Simulation summary

film of SnSe (010) [Cmcm] on cubic Ca3BiN (100)
functional: r2SCAN+rVV10
work of separation: 0.983 J/m²
shortest distance across: 2.07 Å
interface dipole: 1.56 eV

Fm-3m TiC(100) on P63/mmc WB2(10-12)
functional: r2SCAN+rVV10
work of separation: 2.76 J/m²
shortest distance across: 1.68 Å
contact potential: -0.171 eV

Fm-3m LaS(100) on Pm-3m TiTc(100)
functional: r2SCAN+rVV10
work of separation: 2.51 J/m²
shortest distance across: 2.44 Å
contact potential: -2.25 eV

Fm-3m LiBr(100) on P21/c La2SiO5(10-1)
functional: r2SCAN+rVV10
work of separation: 0.545 J/m²
shortest distance across: 1.85 Å
interface dipole: 0.348 eV

R-3m Bi2Se3(0001) on Cmc21 Ag2GeS3(100)
functional: r2SCAN+rVV10
work of separation: 0.259 J/m²
shortest distance across: 3.28 Å
interface dipole: -0.175 eV

Fm-3m ScN(100) on Fm-3m YN(100)
functional: r2SCAN+rVV10
work of separation: 0.685 J/m²
shortest distance across: 2.49 Å
interface dipole: 0.192 eV

film of zircon-type TaBO4 (100) on monoclinic MnPS3 (001)
functional: r2SCAN+rVV10
work of separation: 0.333 J/m²
shortest distance across: 3.08 Å
interface dipole: -0.0963 eV

film of tetragonal BaNb7O9 (001) on face-centered cubic Au (100)
functional: r2SCAN+rVV10
work of separation: 1.39 J/m²
shortest distance across: 2.79 Å
contact potential: -2.38 eV

PbAs2Te4 homobilayer
functional: r2SCAN+rVV10
remark: this method failed a lab check: work of separation
work of separation: 0.340 J/m²

Fm-3m CaSe(100) on Pmmm KAuO2(010)
functional: r2SCAN+rVV10
work of separation: 0.204 J/m²
shortest distance across: 3.49 Å
interface dipole: 0.645 eV

film of tetragonal ZnF2 (100) on orthorhombic CaSnO3 (100), lattice match 2
functional: r2SCAN+rVV10
work of separation: 1.93 J/m²
shortest distance across: 1.86 Å
interface dipole: 0.359 eV

film of cubic ZnTe (110) on orthorhombic LaYO3 (001)
functional: r2SCAN+rVV10
work of separation: 1.24 J/m²
shortest distance across: 1.94 Å